First-principles data

We ran PBEsol on interstitial Pt in theta-Al2O3 (C2/m) (in the lowest form on its migration path) (remark: a rival form or path lies close; not checked against measurements) and found that its minimum eigenvalue of the elastic dipole tensor P(q = +2), electron chemical potential at the VBM (positive for a defect that expands the host) is 22.6 eV, its middle of the three eigenvalues of the elastic dipole P, charge state q = +2, Fermi level pinned at the VBM, P > 0 for expansion is 31.6 eV and its P1 in the +2 charge state for EF = Ev (elastic dipole principal values ordered P1 ≥ P2 ≥ P3, positive for dilatation of the crystal) is 32.4 eV.
When Zn on In's site next to Zn on In's site in bixbyite In2O3 (Ia-3) (in its lowest form at each charge) is calculated with DD-r2SCAN (remark: the pair may not be bound; not checked against measurements), the minimum eigenvalue of the elastic dipole tensor P(q = -2), electron chemical potential at the VBM (positive for a defect that expands the host) is -7.1 eV, the middle of the three eigenvalues of the elastic dipole P, charge state q = -2, Fermi level pinned at the VBM, P > 0 for expansion is -6.4 eV and the P1 in the -2 charge state for EF = Ev (elastic dipole principal values ordered P1 ≥ P2 ≥ P3, positive for dilatation of the crystal) is -5.5 eV.
We ran DD-r2SCAN on the C_O-Al_Zr complex in baddeleyite (zirconium dioxide) (most favourable atomic arrangement for each defect charge) (remark: not checked against measurements) and found that its minimum eigenvalue of the elastic dipole tensor P(q = +1), electron chemical potential at the VBM (positive for a defect that expands the host) is -8.6 eV, its middle of the three eigenvalues of the elastic dipole P, charge state q = +1, Fermi level pinned at the VBM, P > 0 for expansion is -3.1 eV and its P1 in the +1 charge state for EF = Ev (elastic dipole principal values ordered P1 ≥ P2 ≥ P3, positive for dilatation of the crystal) is 8.2 eV.
When the N_O-N_O complex in baddeleyite-type hafnia (most favourable atomic arrangement for each defect charge) is calculated with DD-r2SCAN (remark: the spin is unsure; the supercell may bias an open shell's anisotropy; not checked against measurements), the minimum eigenvalue of the elastic dipole tensor P(q = +2), electron chemical potential at the VBM (positive for a defect that expands the host) is 1.3 eV, the middle of the three eigenvalues of the elastic dipole P, charge state q = +2, Fermi level pinned at the VBM, P > 0 for expansion is 5.9 eV and the P1 in the +2 charge state for EF = Ev (elastic dipole principal values ordered P1 ≥ P2 ≥ P3, positive for dilatation of the crystal) is 11.7 eV.
When the H_i-Se_Si complex in silicon-I (most favourable atomic arrangement for each defect charge) is calculated with HSE06, the P_min (q = 0), lowest principal value of the elastic dipole tensor Pij (P > 0 for expansion) is 4.8 eV, the intermediate eigenvalue of the elastic dipole tensor in charge state 0 (positive for lattice expansion) is 4.8 eV and the highest principal component of the elastic dipole tensor, P_max (charge state 0, positive for expansion of the host) is 5.1 eV.
We ran r2SCAN on Pt on C's site in C (Fd-3m) (in its lowest form at each charge) (remark: the spin is unsure) and found that its P_min (q = 0), lowest principal value of the elastic dipole tensor Pij (P > 0 for expansion) is 29.4 eV, its intermediate eigenvalue of the elastic dipole tensor in charge state 0 (positive for lattice expansion) is 30.8 eV and its highest principal component of the elastic dipole tensor, P_max (charge state 0, positive for expansion of the host) is 64.0 eV.
We ran r2SCAN on the Sn_Ga-Fe_Ga complex in wurtzite gallium nitride (most favourable atomic arrangement for each defect charge) (remark: not checked against measurements) and found that its P_min (q = 0), lowest principal value of the elastic dipole tensor Pij (P > 0 for expansion) is 10.7 eV, its intermediate eigenvalue of the elastic dipole tensor in charge state 0 (positive for lattice expansion) is 11.8 eV and its highest principal component of the elastic dipole tensor, P_max (charge state 0, positive for expansion of the host) is 12.5 eV.
When Ga on As's site next to Mg on Ga's site in zinc-blende GaAs (F-43m) (in its lowest form at each charge) is calculated with HSE06, the P_min (q = 0), lowest principal value of the elastic dipole tensor Pij (P > 0 for expansion) is 0.7 eV, the intermediate eigenvalue of the elastic dipole tensor in charge state 0 (positive for lattice expansion) is 6.6 eV and the highest principal component of the elastic dipole tensor, P_max (charge state 0, positive for expansion of the host) is 11.5 eV.
We ran r2SCAN on the O_i-Ti_Si complex in 4H-silicon carbide (most favourable atomic arrangement for each defect charge) (remark: not checked against measurements) and found that its minimum eigenvalue of the elastic dipole tensor P(q = +1), electron chemical potential at the VBM (positive for a defect that expands the host) is 4.0 eV, its middle of the three eigenvalues of the elastic dipole P, charge state q = +1, Fermi level pinned at the VBM, P > 0 for expansion is 20.1 eV and its P1 in the +1 charge state for EF = Ev (elastic dipole principal values ordered P1 ≥ P2 ≥ P3, positive for dilatation of the crystal) is 37.7 eV.
We ran DD-r2SCAN on Al on Y's site next to N on O's site in cubic Y2O3 (Ia-3) (in its lowest form at each charge) (remark: not checked against measurements) and found that its minimum eigenvalue of the elastic dipole tensor P(q = -1), electron chemical potential at the VBM (positive for a defect that expands the host) is -11.8 eV, its middle of the three eigenvalues of the elastic dipole P, charge state q = -1, Fermi level pinned at the VBM, P > 0 for expansion is -10.2 eV and its P1 in the -1 charge state for EF = Ev (elastic dipole principal values ordered P1 ≥ P2 ≥ P3, positive for dilatation of the crystal) is -7.1 eV.
When Nb_In in zinc-blende indium phosphide (most favourable atomic arrangement for each defect charge) is calculated with r2SCAN, the minimum eigenvalue of the elastic dipole tensor P(q = +1), electron chemical potential at the VBM (positive for a defect that expands the host) is -1.3 eV, the middle of the three eigenvalues of the elastic dipole P, charge state q = +1, Fermi level pinned at the VBM, P > 0 for expansion is -1.3 eV and the P1 in the +1 charge state for EF = Ev (elastic dipole principal values ordered P1 ≥ P2 ≥ P3, positive for dilatation of the crystal) is -0.5 eV.
We ran HSEsol on the N_O-Cl_O complex in cuprite copper(I) oxide (most favourable atomic arrangement for each defect charge) (remark: not checked against measurements) and found that its P_min (q = 0), lowest principal value of the elastic dipole tensor Pij (P > 0 for expansion) is 9.1 eV, its intermediate eigenvalue of the elastic dipole tensor in charge state 0 (positive for lattice expansion) is 10.3 eV and its highest principal component of the elastic dipole tensor, P_max (charge state 0, positive for expansion of the host) is 11.3 eV.